Simulation summary

Within r²SCAN, Cs2ZnOs(CN)6 in Fm-3m, No. 225 (remark: has imaginary modes) is found to have an electronic permittivity of 3.02, a refractive index of 1.74, a birefringence of 0.000, a reflectance below the gap of 0.072, an electronic polarisability of 28.7 Å³ per formula unit and a highest polar longitudinal frequency of 2148 cm-1.
CaMg3O4 in Pmmm, No. 47 was studied in r²SCAN, where its electronic permittivity equals 3.23, its ionic permittivity equals 13.4, its refractive index equals 1.80, its birefringence equals 0.016, its reflectance below the gap equals 0.081 and its electronic polarisability equals 8.57 Å³ per formula unit.
NaGe3P3 in Pmc21 was studied in r²SCAN, where its electronic permittivity equals 8.40, its ionic permittivity equals 2.39, its refractive index equals 2.90, its birefringence equals 0.592, its reflectance below the gap equals 0.237 and its electronic polarisability equals 27.1 Å³ per formula unit.
Ag2InGaTe2Se2 in C2 was studied in r2SCAN and r2SCAN+rVV10, where its electronic permittivity equals 8.92, its ionic permittivity equals 2.73, its refractive index equals 2.99, its birefringence equals 0.021, its reflectance below the gap equals 0.248 and its electronic polarisability equals 39.9 Å³ per formula unit.